## Al8P5Sb3 (Amm2), Si_P defect (site 1 of 4), 1 of 20 replaced
DFT-LDA results
substitution energy: 1.9 eV

## Y4InSe3 (I4/mmm), S_Se defect (site 2 of 2), 1 of 15 replaced
GGA-PBEsol results
substitution energy: -0.4 eV

## Zr3GeO8 (I-42m), Li substituting for Ge, 1 in 4
GAM results
remark: doubtful: it includes the strain energy of another functional's geometry
substitution energy: 6.5 eV

## TaNb2Rh3 (P4/mmm), Hf substituting for Ta, 1 in 4
r²SCAN+rVV10 results
substitution energy: -0.2 eV